Y8AuIn3 [P63mc] | r2SCAN meta-GGA | E_form: -0.55 eV/atom